DFT results

| Compound | System | Theory | Remark | Vacuum-referenced VBM of the slab's upper half [eV] | E_CBM − E_vac for the slab's top half [eV] |
|---|---|---|---|---|---|
| initially bare α-Al2O3(1-102), after adsorbing 8.2 HF per nm² | 1.22 nm² cell | r2SCAN+rVV10 | - | -9.76 | -2.40 |
| Si(111):OH (1 ML OH on the top Si atoms) after substitution of 5.2 OH nm⁻² by Cl | A = 1.15 nm² per surface cell | r2SCAN+rVV10 | this method missed its lab check on level shifts | -5.52 | -4.36 |
| hydroxylated MgO(111), with 13.1 bridging OH per nm², after replacing 13.1 OH per nm² by Br | 0.92 nm² cell | r2SCAN+rVV10 | a rebuilt layer, which a real surface needn't reach | -7.28 | -2.76 |
| a rearranged form of bare monoclinic ZrO2(001), after replacing 5.6 O per nm² by 2 Br each | 1.07 nm² cell | r2SCAN+rVV10 | a rebuilt layer, which a real surface needn't reach | -7.16 | -4.44 |
| GaN(10-10):NH2,H (one NH2 per top Ga, one H per top N) with 1.0 NH2 nm⁻² → F | A = 0.99 nm² per surface cell | HSE06//r2SCAN+rVV10 | - | -6.26 | -2.45 |
| initially bare Si0.5Ge0.5(100)-p(2×2) with buckled dimers after adsorption of 0.8 O per nm² | A = 1.23 nm² per surface cell | HSE06//r2SCAN+rVV10 | a rebuilt layer, which a real surface needn't reach; one random arrangement of the alloy; r2SCAN+rVV10 missed its lab check on level shifts | -5.44 | -4.41 |
| initially bare rutile TiO2(110) surface at HBr coverage of 5.2 nm⁻² | A = 1.15 nm² per surface cell | r2SCAN+rVV10 | a rebuilt layer, which a real surface needn't reach; sensitive to the slab's thickness | -6.92 | -5.63 |
| initially bare 4H-SiC(11-20) after adsorption of 0.9 HF per nm² | A = 1.07 nm² per surface cell | HSE06//r2SCAN+rVV10 | r2SCAN+rVV10 missed its lab check on level shifts | -5.99 | -4.41 |
| AlN(10-10):OH,H (one OH per top Al, one H per top N) with 6.5 OH nm⁻² → Br | A = 0.93 nm² per surface cell | r2SCAN+rVV10 | the starting surface has a lower form | -6.22 | -2.67 |
| rearranged bare (0001) surface of β-Si3N4 after bromine replaces 2.0 nitrogen atoms per square nanometer in a ratio of 3 Br to one N | A = 1.50 nm² per surface cell | r2SCAN+rVV10 | a rebuilt layer, which a real surface needn't reach | -6.95 | -2.17 |
| H-saturated Ge(110) (one H bonded to each top Ge atom) after 2.9 HCl per nm² have been adsorbed | A = 1.36 nm² per surface cell | r2SCAN+rVV10 | a rebuilt layer, which a real surface needn't reach; this method missed its lab check on level shifts | -5.21 | -4.00 |
| bare InP(110) following bromine adsorption, 2.7 × 10¹⁴ cm⁻² Br added | A = 1.47 nm² per surface cell | HSE06//r2SCAN+rVV10 | a rebuilt layer, which a real surface needn't reach; r2SCAN+rVV10 missed its lab check on level shifts | -6.39 | -4.64 |
| tetragonal SrTiO3(001) with TiO2 termination, initially bare, after uptake of 7.4 HCl/nm² | A = 1.21 nm² per surface cell | r2SCAN+rVV10 | a rebuilt layer, which a real surface needn't reach | -7.19 | -4.88 |
| initially clean monoclinic WO3(001) with 1.8 O atoms per nm² replaced by S | A = 1.08 nm² per surface cell | HSE06//r2SCAN+rVV10 | - | -8.17 | -6.23 |
| amorphous Si2N2O with 1.7 NH2, 3.4 OH and 3.4 NH per nm², after adsorbing 6.8 HCl per nm² | A = 1.18 nm² per surface cell | HSE06//r2SCAN+rVV10 | a rebuilt layer, which a real surface needn't reach; one patch of a glass that a learned potential made; the starting surface has a lower form | -7.38 | -1.78 |
| initially clean w-ZnO(10-10) after exchanging 3.0 O per nm² for 2 Br each | A = 1.34 nm² per surface cell | r2SCAN+rVV10 | a rebuilt layer, which a real surface needn't reach | -6.43 | -4.95 |